Computed values

Calculations on a V_{Si}⁰ center in willemite-II Si₃N₄ (cell size N_atoms = 28) with GGA-PBE (remark: doubtful) yield a max. atomic spin moment ms of 0.444 μ_B.